First-principles data

compound; space group; method; theoretical band gap [eV]; experiment
tetragonal Ag2BaSiSe4; I-42m; HSEsol; 1.16; band gap 1.83 eV (tetragonal)
rhombohedral MoCdMg2O6; R3; DFT-HSE06; 3.40; -
orthorhombic AlMnNaAs2; Pmm2; DFT-r2SCAN; 1.40; -
monoclinic PtPdBr4; C2/c; DFT-HSE06; 1.65; -